Computed values

Task: estimate the GGA-PBEsol result for the band of the umbrella of CH3 bonded to C (mixed with the bend of CH bonded to two C and O; 5 modes per cell) at the reacting site after the step O-SiMe3* + [AlMe2(OiPr)]2 → O-Al2Me3(OiPr)2* + SiMe4 (earlier: SiMe3(NMe2) binds at O-H and loses NMe2 as HNMe2) on α-cristobalite SiO₂(101) surface with 4.9 single silanol groups per nm² (1.6 nm² cell) (remark: not checked against measurements; the product may have lower forms; rough, from few k-points).
Answer: infrared intensity (per cell, summed over both in-plane directions) 99 km/mol